Calculated properties

When Ca4Ir4SO13 in P1 (middle pair) is calculated with r²SCAN (remark: doubtful: the cells may differ in a second way, such as a distortion that only some of them made, so their differences needn't come from the stated change), the density of states N(E) averaged over approximately EF ± 0.4 eV is 0.528 states/eV per atom.

When RhCr8 in #139 is calculated with AM05, the density of states N(E) averaged over approximately EF ± 0.4 eV is 1.102 states/eV per atom.

We ran PET-OMat-S (machine-learned potential) on ordered Rb0.5Na0.5HgBr3 in #148 and found that its Hill shear modulus is 2.52 GPa, its modulus of elasticity (Hill average) is 6.99 GPa, its elastic constant C11 is 18.20 GPa, its elastic constant C12 is 12.74 GPa, its elastic constant C13 is 4.62 GPa and its elastic constant C33 is 14.40 GPa.

When cadmium substituting for copper (site 2 of 2) in SnCu2Cl6 in #146 (1 in 8) is calculated with DD-r²SCANH, the computed largest gap near EF is 1.814 eV, the total spin magnetic moment of the cell is 1 Bohr magnetons and the max. atomic spin moment ms is 0.302 Bohr magnetons.

We ran r²SCAN on the NiCoMo2 (100) surface in #139 (3.7 Å film) (remark: doubtful) and found that its density of states N(E) averaged over approximately EF ± 0.2 eV is 1.044 states/eV per atom.

We ran mBEEF on Cr2Nb2Ti3 in #12 (remark: doubtful: it includes the strain energy of another functional's geometry) and found that its heat of formation is 0.17 eV per atom.

We ran optB86b-vdW on a sheet of TaHfSe2Te2 in #8 (1 layer) (remark: doubtful) and found that its workfunction is 4.59 eV.

We ran r²SCAN+D3(BJ) on CuBSSe in #24 (remark: doubtful: it includes the strain energy of another functional's geometry) and found that its heat of formation is -0.34 eV per atom.

When CuRu6Ta5 in #71 is calculated with HSE06 (remark: doubtful: it includes the strain energy of another functional's geometry), the heat of formation is -0.52 eV per atom.

When GeBi4S7 in #8 is calculated with HSE06, the computed largest gap near EF is 1.303 eV and the computed ε(lowest unoccupied) − ε(highest occupied) is 1.303 eV.

We ran HSE06 on Ni12WRe2 in #87 and found that its heat of formation is 0.09 eV per atom.

When the (111) surface of Tl2ReCl6 in Fm-3m (11.2 Å film) is calculated with PBEsol (remark: not the ground state), the ionization potential (IP) is 5.54 eV.

We ran HISS on bromine substituting for iodine (next to 1 Bi, 4 I, 4 O and 4 Y) in a sheet of BiYO2I2 (1 in 8) (remark: doubtful) and found that its electron affinity is 4.12 eV.

When TlCdAsBr6 in P312 is calculated with DD-PBE0, the computed largest gap near EF is 3.758 eV and the computed ε(lowest unoccupied) − ε(highest occupied) is 3.758 eV.

We ran HSE06 on IrRu4 in #187 and found that its density of states N(E) averaged over approximately EF ± 0.4 eV is 0.606 states/eV per atom.

We ran HSE06 on antimony substituting for zinc (4-fold site) in Zn4As2Se in #63 (1 in 16) and found that its computed largest gap near EF is 0.414 eV, its computed ε(lowest unoccupied) − ε(highest occupied) is 0.414 eV, its total spin magnetic moment of the cell is 1 Bohr magnetons and its max. atomic spin moment ms is 0.416 Bohr magnetons.